Task: estimate the DFT-PBEsol result for triclinic In$_{3}$ZnAsS$_{4}$ [P1].
Answer: hole conductivity effective mass (directional harmonic mean) 0.375 m₀, arithmetic mean of the Voigt and Reuss shear moduli 18.51 GPa, Young's modulus (Voigt–Reuss–Hill average) 46.13 GPa, ν$_{VRH}$ 0.246 and longitudinal sound velocity v$_{l}$ (polycrystalline) 3.485 km/s